Relaxed structures from a DFT study of these cases:
- a 2-atom Sb cluster on Ru(0001), with a full layer of H in fcc hollows
- a single Sb adatom on Ru(0001), with a full layer of H in fcc hollows
- a 3-atom Sb cluster on Ru(0001), with a full layer of H in fcc hollows
- a 4-atom Sb cluster on Ru(0001), with a full layer of H in fcc hollows
- a 5-atom Sb cluster on Ru(0001), with a full layer of H in fcc hollows
- a 6-atom Sb cluster on Ru(0001), with a full layer of H in fcc hollows

They can include metastable forms and reference structures, such as a clean host or a free molecule. Learned potentials proposed many of the starting structures, and made any amorphous part.

A slab (H16Ru64Sb6), relaxed in r2SCAN+rVV10 with the first 32 atoms held:
86
Lattice="10.788 0 0 -5.394 9.3427 0 0 0 25.9" pbc="T T F"
Ru -0.002 1.559 2
Ru 2.695 1.559 2
Ru 5.392 1.559 2
Ru 8.089 1.559 2
Ru -1.35 3.894 2
Ru 1.347 3.894 2
Ru 4.044 3.894 2
Ru 6.741 3.894 2
Ru -2.699 6.23 2
Ru -0.002 6.23 2
Ru 2.695 6.23 2
Ru 5.392 6.23 2
Ru -4.047 8.566 2
Ru -1.35 8.566 2
Ru 1.347 8.566 2
Ru 4.044 8.566 2
Ru 1.347 0.78 4.126
Ru 4.044 0.78 4.126
Ru 6.741 0.78 4.126
Ru 9.438 0.78 4.126
Ru -0.002 3.116 4.126
Ru 2.695 3.116 4.126
Ru 5.392 3.116 4.126
Ru 8.089 3.116 4.126
Ru -1.35 5.452 4.126
Ru 1.347 5.452 4.126
Ru 4.044 5.452 4.126
Ru 6.741 5.452 4.126
Ru -2.699 7.787 4.126
Ru -0.002 7.787 4.126
Ru 2.695 7.787 4.126
Ru 5.392 7.787 4.126
Ru 5.395 1.55 6.207
Ru -0.001 1.553 6.217
Ru 2.691 1.565 6.209
Ru 8.089 1.568 6.231
Ru -1.361 3.898 6.227
Ru 1.37 3.897 6.232
Ru 4.013 3.881 6.235
Ru 6.758 3.898 6.221
Ru -2.7 6.249 6.219
Ru 0.002 6.242 6.218
Ru 5.399 6.245 6.226
Ru -4.034 8.57 6.201
Ru -1.356 8.563 6.212
Ru 1.343 8.565 6.223
Ru 4.045 8.576 6.226
Ru 2.682 6.224 6.255
H 5.288 4.718 7.497
H 3.991 6.927 7.526
H 0.154 4.754 7.605
H 1.385 6.875 7.641
H 2.635 4.788 7.736
Ru 1.363 0.779 8.308
Ru 4.038 0.78 8.297
Ru 6.747 0.817 8.312
Ru 9.434 0.822 8.316
Ru 8.082 3.073 8.329
Ru -2.699 7.826 8.327
Ru 2.681 3.048 8.422
Ru -0.014 3.083 8.432
Ru 5.425 3.091 8.415
Ru -1.379 5.484 8.407
Ru 6.781 5.467 8.396
Ru -0.048 7.823 8.41
Ru 5.428 7.835 8.399
Ru 2.714 7.865 8.554
Ru 4.088 5.472 8.771
Ru 1.3 5.454 8.95
H 5.346 0.09 9.345
H 2.701 0.01 9.38
H 0.059 0.056 9.359
H 8.088 0.125 9.395
H 1.284 2.219 9.403
H 4.1 2.255 9.371
H 6.741 2.251 9.412
H 9.426 2.267 9.399
H -2.702 4.735 9.364
H -3.985 7.072 9.385
H -1.443 7.059 9.4
Sb -0.564 4.404 10.71
Sb 5.822 4.438 10.658
Sb 4.306 7.329 10.684
Sb 2.844 4.148 10.8
Sb 1.155 7.533 10.751
Sb 1.258 5.471 12.754

A slab (H16Ru64Sb6), relaxed in r2SCAN+rVV10 with the first 32 atoms held:
86
Lattice="10.788 0 0 -5.394 9.3427 0 0 0 25.9" pbc="T T F"
Ru -0.002 1.559 2
Ru 2.695 1.559 2
Ru 5.392 1.559 2
Ru 8.089 1.559 2
Ru -1.35 3.894 2
Ru 1.347 3.894 2
Ru 4.044 3.894 2
Ru 6.741 3.894 2
Ru -2.699 6.23 2
Ru -0.002 6.23 2
Ru 2.695 6.23 2
Ru 5.392 6.23 2
Ru -4.047 8.566 2
Ru -1.35 8.566 2
Ru 1.347 8.566 2
Ru 4.044 8.566 2
Ru 1.347 0.78 4.126
Ru 4.044 0.78 4.126
Ru 6.741 0.78 4.126
Ru 9.438 0.78 4.126
Ru -0.002 3.116 4.126
Ru 2.695 3.116 4.126
Ru 5.392 3.116 4.126
Ru 8.089 3.116 4.126
Ru -1.35 5.452 4.126
Ru 1.347 5.452 4.126
Ru 4.044 5.452 4.126
Ru 6.741 5.452 4.126
Ru -2.699 7.787 4.126
Ru -0.002 7.787 4.126
Ru 2.695 7.787 4.126
Ru 5.392 7.787 4.126
Ru 2.694 1.547 6.212
Ru -0.007 1.565 6.217
Ru 5.385 1.556 6.206
Ru 8.097 1.567 6.208
Ru -1.363 3.894 6.201
Ru 1.35 3.882 6.236
Ru 4.043 3.877 6.222
Ru 6.744 3.889 6.213
Ru -2.693 6.229 6.217
Ru -0.003 6.235 6.233
Ru 2.674 6.25 6.231
Ru 5.402 6.24 6.244
Ru -4.046 8.579 6.207
Ru -1.349 8.56 6.233
Ru 1.338 8.565 6.223
Ru 4.052 8.574 6.245
H 2.789 4.741 7.479
H 5.342 4.677 7.474
H 4.035 6.919 7.484
Ru 4.067 0.804 8.346
Ru 6.756 0.776 8.293
Ru 8.102 3.12 8.304
Ru -1.319 5.425 8.341
Ru -2.748 7.815 8.332
Ru 1.347 0.753 8.385
Ru 9.399 0.779 8.418
Ru 2.695 3.1 8.38
Ru -0.053 3.177 8.373
Ru 1.282 5.422 8.409
Ru 6.759 5.435 8.427
Ru 0.003 7.808 8.444
Ru 5.424 7.831 8.393
Ru 2.676 7.881 8.423
Ru 5.408 3.091 8.46
Ru 4.071 5.459 8.934
H 9.382 2.346 9.337
H 1.237 2.364 9.271
H 2.475 6.366 9.305
H -1.469 7.022 9.26
H 2.821 1.457 9.37
H 6.822 2.291 9.351
H -2.638 4.654 9.363
H -0.021 0.85 9.477
H -3.497 6.635 9.523
H -0.97 8.947 9.516
H 4.693 1.905 9.58
H 9.177 0.667 10.016
H -0.116 3.374 9.979
Sb -3.767 8.714 10.58
Sb 1.329 8.808 10.594
Sb 2.496 4.245 10.692
Sb 5.809 4.454 10.663
Sb -0.05 6.003 10.655
Sb 4.18 7.46 10.722

A slab (H16Ru64Sb6), relaxed in r2SCAN+rVV10 with the first 32 atoms held:
86
Lattice="10.788 0 0 -5.394 9.3427 0 0 0 25.9" pbc="T T F"
Ru -0.002 1.559 2
Ru 2.695 1.559 2
Ru 5.392 1.559 2
Ru 8.089 1.559 2
Ru -1.35 3.894 2
Ru 1.347 3.894 2
Ru 4.044 3.894 2
Ru 6.741 3.894 2
Ru -2.699 6.23 2
Ru -0.002 6.23 2
Ru 2.695 6.23 2
Ru 5.392 6.23 2
Ru -4.047 8.566 2
Ru -1.35 8.566 2
Ru 1.347 8.566 2
Ru 4.044 8.566 2
Ru 1.347 0.78 4.126
Ru 4.044 0.78 4.126
Ru 6.741 0.78 4.126
Ru 9.438 0.78 4.126
Ru -0.002 3.116 4.126
Ru 2.695 3.116 4.126
Ru 5.392 3.116 4.126
Ru 8.089 3.116 4.126
Ru -1.35 5.452 4.126
Ru 1.347 5.452 4.126
Ru 4.044 5.452 4.126
Ru 6.741 5.452 4.126
Ru -2.699 7.787 4.126
Ru -0.002 7.787 4.126
Ru 2.695 7.787 4.126
Ru 5.392 7.787 4.126
Ru 0.016 1.567 6.214
Ru 2.695 1.552 6.202
Ru 5.393 1.551 6.201
Ru 8.072 1.567 6.215
Ru -1.35 3.891 6.226
Ru 1.34 3.881 6.212
Ru 4.044 3.868 6.226
Ru 6.747 3.882 6.211
Ru -2.694 6.239 6.212
Ru -0.006 6.238 6.211
Ru 2.681 6.257 6.244
Ru 5.407 6.257 6.244
Ru -4.052 8.562 6.239
Ru -1.35 8.556 6.233
Ru 1.351 8.562 6.238
Ru 4.044 8.554 6.269
H 2.76 4.716 7.475
H 5.327 4.718 7.476
H 4.046 6.962 7.546
Ru 4.045 0.771 8.295
Ru 9.438 0.886 8.332
Ru -0.017 3.134 8.316
Ru 8.105 3.135 8.315
Ru -1.35 5.444 8.314
Ru 1.377 0.765 8.377
Ru 6.711 0.764 8.374
Ru 2.671 3.074 8.406
Ru 5.416 3.074 8.406
Ru 1.303 5.431 8.431
Ru 6.786 5.431 8.432
Ru -2.68 7.774 8.35
Ru -0.019 7.774 8.353
Ru 2.637 7.791 8.518
Ru 5.452 7.791 8.523
Ru 4.044 5.409 8.712
H 8.215 0.067 9.196
H 10.66 0.067 9.195
H 2.888 0.028 9.371
H 5.183 0.016 9.377
H 1.375 2.267 9.385
H 4.045 2.255 9.388
H 6.712 2.267 9.382
H -1.35 2.513 9.371
H -2.635 4.715 9.398
H -0.064 4.713 9.398
H -3.917 6.857 9.436
H 1.212 6.852 9.438
H -1.35 6.968 9.389
Sb 2.385 4.435 10.62
Sb 5.701 4.435 10.62
Sb 4.04 7.173 10.806
Sb -4.226 8.944 10.872
Sb 1.516 8.939 10.866
Sb 9.437 1.251 11.136

A slab (H16Ru64Sb6), relaxed in r2SCAN+rVV10 with the first 32 atoms held:
86
Lattice="10.788 0 0 -5.394 9.3427 0 0 0 25.9" pbc="T T F"
Ru -0.002 1.559 2
Ru 2.695 1.559 2
Ru 5.392 1.559 2
Ru 8.089 1.559 2
Ru -1.35 3.894 2
Ru 1.347 3.894 2
Ru 4.044 3.894 2
Ru 6.741 3.894 2
Ru -2.699 6.23 2
Ru -0.002 6.23 2
Ru 2.695 6.23 2
Ru 5.392 6.23 2
Ru -4.047 8.566 2
Ru -1.35 8.566 2
Ru 1.347 8.566 2
Ru 4.044 8.566 2
Ru 1.347 0.78 4.126
Ru 4.044 0.78 4.126
Ru 6.741 0.78 4.126
Ru 9.438 0.78 4.126
Ru -0.002 3.116 4.126
Ru 2.695 3.116 4.126
Ru 5.392 3.116 4.126
Ru 8.089 3.116 4.126
Ru -1.35 5.452 4.126
Ru 1.347 5.452 4.126
Ru 4.044 5.452 4.126
Ru 6.741 5.452 4.126
Ru -2.699 7.787 4.126
Ru -0.002 7.787 4.126
Ru 2.695 7.787 4.126
Ru 5.392 7.787 4.126
Ru 0.01 1.544 6.229
Ru 2.683 1.543 6.231
Ru 5.395 1.552 6.223
Ru 8.092 1.558 6.22
Ru -1.353 3.899 6.206
Ru 1.347 3.891 6.199
Ru 4.051 3.89 6.21
Ru 6.742 3.905 6.232
Ru -2.706 6.24 6.247
Ru -0.008 6.232 6.218
Ru 2.695 6.237 6.22
Ru 5.404 6.232 6.232
Ru -1.356 8.568 6.25
Ru 1.347 8.571 6.234
Ru 4.049 8.573 6.224
Ru -4.037 8.563 6.257
Ru 9.403 0.808 8.316
Ru -0.003 3.137 8.308
Ru 5.378 3.138 8.31
Ru 8.13 3.131 8.305
Ru 2.682 3.158 8.296
Ru -1.329 5.392 8.306
Ru 1.351 5.406 8.305
Ru 4.015 5.416 8.302
Ru 2.705 7.798 8.313
Ru 4.076 0.839 8.374
Ru 6.755 0.815 8.416
Ru 0.05 7.724 8.416
Ru 5.326 7.798 8.398
Ru 1.342 0.813 8.504
Ru 6.734 5.431 8.499
Ru -2.666 7.774 8.455
H 6.704 7.069 9.25
H -0.047 9.247 9.194
H 10.741 0.05 9.278
H 2.764 0.054 9.295
H 1.36 2.427 9.347
H 3.91 2.42 9.334
H 6.863 2.404 9.341
H -1.301 6.904 9.274
H 1.448 6.916 9.306
H 3.946 6.888 9.301
H 8.077 0.06 9.396
H 9.437 2.333 9.378
H -2.651 4.641 9.383
H 5.312 4.633 9.367
H -0.002 4.665 9.387
H 2.689 4.665 9.383
Sb 5.33 1.308 10.837
Sb 4.759 7.836 11.149
Sb -2.499 7.708 11.196
Sb 0.376 7.803 11.196
Sb 1.279 0.722 11.277
Sb 6.486 5.485 11.274

A slab (H16Ru64Sb6), relaxed in RPBE with the first 32 atoms held:
86
Lattice="10.788 0 0 -5.394 9.3427 0 0 0 25.9" pbc="T T F"
Ru -0.002 1.559 2
Ru 2.695 1.559 2
Ru 5.392 1.559 2
Ru 8.089 1.559 2
Ru -1.35 3.894 2
Ru 1.347 3.894 2
Ru 4.044 3.894 2
Ru 6.741 3.894 2
Ru -2.699 6.23 2
Ru -0.002 6.23 2
Ru 2.695 6.23 2
Ru 5.392 6.23 2
Ru -4.047 8.566 2
Ru -1.35 8.566 2
Ru 1.347 8.566 2
Ru 4.044 8.566 2
Ru 1.347 0.78 4.126
Ru 4.044 0.78 4.126
Ru 6.741 0.78 4.126
Ru 9.438 0.78 4.126
Ru -0.002 3.116 4.126
Ru 2.695 3.116 4.126
Ru 5.392 3.116 4.126
Ru 8.089 3.116 4.126
Ru -1.35 5.452 4.126
Ru 1.347 5.452 4.126
Ru 4.044 5.452 4.126
Ru 6.741 5.452 4.126
Ru -2.699 7.787 4.126
Ru -0.002 7.787 4.126
Ru 2.695 7.787 4.126
Ru 5.392 7.787 4.126
Ru 5.394 1.552 6.25
Ru 0.013 1.566 6.262
Ru 2.693 1.552 6.25
Ru 8.075 1.566 6.262
Ru -1.35 3.89 6.27
Ru 1.344 3.884 6.257
Ru 4.044 3.871 6.271
Ru 6.743 3.884 6.257
Ru -2.695 6.238 6.254
Ru -0.005 6.238 6.254
Ru 2.683 6.254 6.289
Ru 5.404 6.254 6.289
Ru -4.054 8.563 6.288
Ru -1.35 8.557 6.28
Ru 1.353 8.563 6.288
Ru 4.044 8.555 6.322
H 2.772 4.724 7.563
H 5.316 4.724 7.563
H 4.045 6.955 7.628
Ru 4.045 0.772 8.381
Ru 9.438 0.873 8.436
Ru -0.018 3.131 8.402
Ru 8.106 3.132 8.402
Ru -1.35 5.444 8.398
Ru -2.685 7.772 8.439
Ru -0.015 7.773 8.441
Ru 1.371 0.766 8.482
Ru 6.717 0.766 8.481
Ru 2.676 3.078 8.504
Ru 5.412 3.077 8.504
Ru 1.307 5.439 8.535
Ru 6.782 5.439 8.535
Ru 2.644 7.794 8.615
Ru 5.444 7.794 8.618
Ru 4.044 5.412 8.882
H 8.222 0.074 9.363
H 10.653 0.074 9.364
H 2.892 0.018 9.482
H 5.185 0.01 9.486
H 1.368 2.271 9.505
H 4.044 2.261 9.504
H 6.72 2.271 9.504
H -1.35 2.541 9.495
H -2.633 4.711 9.505
H -0.067 4.711 9.504
H -1.35 6.968 9.488
H -3.895 6.847 9.575
H 1.191 6.846 9.576
Sb 2.353 4.415 10.772
Sb 5.735 4.415 10.772
Sb 4.042 7.178 10.996
Sb 1.504 8.938 11.047
Sb -4.208 8.94 11.05
Sb 9.437 1.262 11.31

A slab (H16Ru64Sb6), relaxed in PBEsol with the first 32 atoms held:
86
Lattice="10.788 0 0 -5.394 9.3427 0 0 0 25.9" pbc="T T F"
Ru -0.002 1.559 2
Ru 2.695 1.559 2
Ru 5.392 1.559 2
Ru 8.089 1.559 2
Ru -1.35 3.894 2
Ru 1.347 3.894 2
Ru 4.044 3.894 2
Ru 6.741 3.894 2
Ru -2.699 6.23 2
Ru -0.002 6.23 2
Ru 2.695 6.23 2
Ru 5.392 6.23 2
Ru -4.047 8.566 2
Ru -1.35 8.566 2
Ru 1.347 8.566 2
Ru 4.044 8.566 2
Ru 1.347 0.78 4.126
Ru 4.044 0.78 4.126
Ru 6.741 0.78 4.126
Ru 9.438 0.78 4.126
Ru -0.002 3.116 4.126
Ru 2.695 3.116 4.126
Ru 5.392 3.116 4.126
Ru 8.089 3.116 4.126
Ru -1.35 5.452 4.126
Ru 1.347 5.452 4.126
Ru 4.044 5.452 4.126
Ru 6.741 5.452 4.126
Ru -2.699 7.787 4.126
Ru -0.002 7.787 4.126
Ru 2.695 7.787 4.126
Ru 5.392 7.787 4.126
Ru 0.014 1.568 6.208
Ru 2.696 1.552 6.194
Ru 5.392 1.552 6.194
Ru 8.074 1.568 6.209
Ru -1.35 3.889 6.221
Ru 1.337 3.879 6.207
Ru 4.044 3.866 6.219
Ru 6.75 3.879 6.206
Ru -2.692 6.239 6.208
Ru -0.008 6.239 6.208
Ru 2.676 6.256 6.229
Ru 5.411 6.256 6.229
Ru -4.049 8.563 6.23
Ru -1.35 8.556 6.229
Ru 1.348 8.563 6.23
Ru 4.044 8.556 6.261
H 2.742 4.703 7.44
H 5.346 4.704 7.441
H 4.044 6.969 7.507
Ru 1.375 0.771 8.347
Ru 4.046 0.781 8.289
Ru 6.712 0.771 8.345
Ru 9.438 0.875 8.322
Ru -0.021 3.128 8.32
Ru 8.109 3.128 8.319
Ru -1.35 5.443 8.303
Ru 2.674 3.071 8.394
Ru 5.414 3.07 8.394
Ru 1.302 5.438 8.411
Ru 6.786 5.438 8.411
Ru -2.689 7.775 8.358
Ru -0.012 7.777 8.361
Ru 2.636 7.791 8.488
Ru 5.452 7.791 8.489
Ru 4.044 5.411 8.632
H 8.205 0.074 9.206
H 10.669 0.074 9.206
H 2.936 0.011 9.385
H 1.364 2.277 9.384
H 4.044 2.26 9.395
H 6.724 2.277 9.383
H -1.35 2.557 9.402
H -2.647 4.701 9.389
H -0.053 4.701 9.389
H -1.35 6.968 9.38
H -0.273 9.333 9.401
H -3.894 6.835 9.454
H 1.191 6.833 9.454
Sb 2.426 4.467 10.592
Sb 5.662 4.468 10.592
Sb 4.041 7.226 10.775
Sb -4.146 8.886 10.805
Sb 1.436 8.885 10.799
Sb 9.437 1.17 11.098

A slab (H16Ru64Sb6), relaxed in RPBE with the first 32 atoms held:
86
Lattice="10.788 0 0 -5.394 9.3427 0 0 0 25.9" pbc="T T F"
Ru -0.002 1.559 2
Ru 2.695 1.559 2
Ru 5.392 1.559 2
Ru 8.089 1.559 2
Ru -1.35 3.894 2
Ru 1.347 3.894 2
Ru 4.044 3.894 2
Ru 6.741 3.894 2
Ru -2.699 6.23 2
Ru -0.002 6.23 2
Ru 2.695 6.23 2
Ru 5.392 6.23 2
Ru -4.047 8.566 2
Ru -1.35 8.566 2
Ru 1.347 8.566 2
Ru 4.044 8.566 2
Ru 1.347 0.78 4.126
Ru 4.044 0.78 4.126
Ru 6.741 0.78 4.126
Ru 9.438 0.78 4.126
Ru -0.002 3.116 4.126
Ru 2.695 3.116 4.126
Ru 5.392 3.116 4.126
Ru 8.089 3.116 4.126
Ru -1.35 5.452 4.126
Ru 1.347 5.452 4.126
Ru 4.044 5.452 4.126
Ru 6.741 5.452 4.126
Ru -2.699 7.787 4.126
Ru -0.002 7.787 4.126
Ru 2.695 7.787 4.126
Ru 5.392 7.787 4.126
Ru -0.004 1.553 6.257
Ru 2.695 1.577 6.271
Ru 5.395 1.553 6.257
Ru 8.089 1.568 6.274
Ru -1.362 3.896 6.265
Ru 1.374 3.886 6.275
Ru 4.017 3.886 6.275
Ru 6.753 3.896 6.265
Ru -2.699 6.243 6.256
Ru 2.695 6.229 6.322
Ru -0.001 6.251 6.264
Ru 5.392 6.251 6.264
Ru -4.05 8.564 6.271
Ru -1.347 8.564 6.272
Ru 1.347 8.562 6.268
Ru 4.043 8.563 6.268
H 0.154 4.746 7.625
H 5.237 4.746 7.624
H 1.435 6.943 7.668
H 3.955 6.943 7.668
H 2.695 4.768 7.758
Ru 1.357 0.785 8.4
Ru 4.034 0.785 8.4
Ru 6.748 0.805 8.405
Ru 9.43 0.805 8.405
Ru 8.089 3.079 8.432
Ru -2.699 7.814 8.417
Ru -0.021 3.09 8.512
Ru 2.695 3.068 8.518
Ru 5.412 3.09 8.513
Ru -1.374 5.466 8.483
Ru 6.765 5.466 8.483
Ru -0.038 7.826 8.472
Ru 5.429 7.826 8.472
Ru 2.695 7.864 8.827
Ru 1.31 5.465 9.021
Ru 4.081 5.465 9.019
H 2.695 0 9.479
H 0.031 0.088 9.462
H 5.36 0.089 9.462
H 1.303 2.271 9.512
H 4.087 2.271 9.512
H 6.748 2.265 9.511
H 9.431 2.265 9.511
H -2.699 4.754 9.498
H -3.969 7.031 9.496
H -1.428 7.031 9.496
H 8.089 0.135 9.583
Sb -0.473 4.432 10.799
Sb 5.863 4.432 10.799
Sb 1.053 7.354 10.96
Sb 4.338 7.353 10.96
Sb 2.696 4.239 11.061
Sb 2.695 6.275 13.185

A slab (H16Ru64Sb6), relaxed in PBEsol with the first 32 atoms held:
86
Lattice="10.788 0 0 -5.394 9.3427 0 0 0 25.9" pbc="T T F"
Ru -0.002 1.559 2
Ru 2.695 1.559 2
Ru 5.392 1.559 2
Ru 8.089 1.559 2
Ru -1.35 3.894 2
Ru 1.347 3.894 2
Ru 4.044 3.894 2
Ru 6.741 3.894 2
Ru -2.699 6.23 2
Ru -0.002 6.23 2
Ru 2.695 6.23 2
Ru 5.392 6.23 2
Ru -4.047 8.566 2
Ru -1.35 8.566 2
Ru 1.347 8.566 2
Ru 4.044 8.566 2
Ru 1.347 0.78 4.126
Ru 4.044 0.78 4.126
Ru 6.741 0.78 4.126
Ru 9.438 0.78 4.126
Ru -0.002 3.116 4.126
Ru 2.695 3.116 4.126
Ru 5.392 3.116 4.126
Ru 8.089 3.116 4.126
Ru -1.35 5.452 4.126
Ru 1.347 5.452 4.126
Ru 4.044 5.452 4.126
Ru 6.741 5.452 4.126
Ru -2.699 7.787 4.126
Ru -0.002 7.787 4.126
Ru 2.695 7.787 4.126
Ru 5.392 7.787 4.126
Ru -0.005 1.551 6.205
Ru 2.695 1.573 6.213
Ru 5.395 1.551 6.205
Ru 8.089 1.571 6.222
Ru -1.368 3.893 6.213
Ru 1.376 3.882 6.228
Ru 4.015 3.882 6.228
Ru 6.759 3.893 6.213
Ru -2.698 6.246 6.204
Ru -0.004 6.254 6.217
Ru 5.395 6.254 6.217
Ru -4.046 8.566 6.213
Ru -1.351 8.566 6.213
Ru 1.347 8.57 6.218
Ru 4.043 8.57 6.219
Ru 2.695 6.231 6.258
H 0.113 4.725 7.494
H 5.278 4.725 7.493
H 1.41 6.954 7.543
H 3.981 6.953 7.542
H 2.695 4.75 7.619
Ru 1.357 0.782 8.3
Ru 4.034 0.782 8.3
Ru 6.748 0.81 8.31
Ru 9.431 0.81 8.31
Ru 8.089 3.076 8.343
Ru -2.699 7.816 8.315
Ru 2.695 3.04 8.402
Ru -0.024 3.082 8.395
Ru 5.415 3.082 8.395
Ru -1.379 5.47 8.374
Ru 6.771 5.47 8.373
Ru -0.054 7.84 8.363
Ru 5.445 7.84 8.364
Ru 2.695 7.865 8.63
Ru 1.308 5.459 8.79
Ru 4.083 5.459 8.789
H 2.695 0 9.362
H 0.03 0.093 9.352
H 5.36 0.093 9.352
H 8.089 0.116 9.442
H 1.298 2.268 9.391
H 4.091 2.269 9.391
H 6.747 2.273 9.402
H 9.432 2.273 9.403
H -2.698 4.74 9.375
H -3.968 7.03 9.379
H -1.431 7.03 9.379
Sb -0.422 4.464 10.622
Sb 5.813 4.464 10.621
Sb 1.075 7.307 10.723
Sb 4.314 7.307 10.723
Sb 2.696 4.265 10.803
Sb 2.692 6.244 12.903
